r2SCAN meta-GGA predicts that InGaSbP (R3m) has a single-crystal elastic constant C44 of 29.18 GPa, a Poisson's ratio (Voigt–Reuss–Hill average) of 0.260, a longitudinal sound velocity vl (polycrystalline) of 4.541 km/s, a polycrystalline transverse sound velocity of 2.585 km/s and a Debye temperature from elastic wave velocities of 284.3 K. PET-MAD-S 1.6 (machine-learned potential) predicts that Se2 Te3 Zn5 (R3m) has a single-crystal elastic constant C44 of 24.05 GPa. MACE-MPA-0 (machine-learned potential) predicts that Ti2HfCN2 (I4/mmm) has a single-crystal elastic constant C44 of 155.1 GPa, a Poisson's ratio (Voigt–Reuss–Hill average) of 0.226, a longitudinal sound velocity vl (polycrystalline) of 7.891 km/s, a polycrystalline transverse sound velocity of 4.697 km/s and a Debye temperature from elastic wave velocities of 705.3 K. GFN1-xTB (tight binding) predicts that Sn (I4/mmm) has a single-crystal elastic constant C44 of 16.43 GPa. PET-OMat-S+D3(BJ) (machine-learned potential) predicts that SnPt3S8 (P-3m1) has a single-crystal elastic constant C44 of 30.93 GPa and a Poisson's ratio (Voigt–Reuss–Hill average) of 0.224. MEAM (force field) predicts that Co1 Fe4 Ni2 (R3̄m) has a single-crystal elastic constant C44 of 57.41 GPa. PET-OMat-S (machine-learned potential) predicts that Br1 Cl2 Li3 (I4/mmm) has a single-crystal elastic constant C44 of 22.47 GPa, a Poisson's ratio (Voigt–Reuss–Hill average) of 0.238, a longitudinal sound velocity vl (polycrystalline) of 4.520 km/s, a polycrystalline transverse sound velocity of 2.649 km/s and a Debye temperature from elastic wave velocities of 331.2 K. PET-OMat-S (machine-learned potential) gives ScCrFeCoO6 (R3) a single-crystal elastic constant C44 of 106.8 GPa, a highest Γ-point phonon frequency of the simulation cell of 641.4 cm⁻¹ and an enthalpy of mixing ΔH_mix from the R3 end members Cr₂FeCoO₆ and Sc₂FeCoO₆ of -2.484 meV/atom. MACE-MPA-0 (machine-learned potential) predicts that Ni1 Pd1 (P3̄m1) has a single-crystal elastic constant C44 of 49.47 GPa. DFT (PBEsol) gives Al1 Ga1 O3 (R3c) a single-crystal elastic constant C44 of 109.2 GPa, a Poisson's ratio (Voigt–Reuss–Hill average) of 0.273, a longitudinal sound velocity vl (polycrystalline) of 8.631 km/s, a polycrystalline transverse sound velocity of 4.824 km/s and a Debye temperature from elastic wave velocities of 765.8 K. MACE-MPA-0 (machine-learned potential) predicts that Ti4Mo3WC4N4 (P3m1) has a single-crystal elastic constant C44 of 26.29 GPa, a highest Γ-point phonon frequency of the simulation cell of 489.3 cm⁻¹, an enthalpy of mixing ΔH_mix from the P3m1 end members TiWCN and TiMoCN of 2.355 meV/atom and a Poisson's ratio (Voigt–Reuss–Hill average) of 0.384. PET-OMat-S (machine-learned potential) predicts that Fe4 Ni1 (I4/mmm) has a single-crystal elastic constant C44 of 96.69 GPa.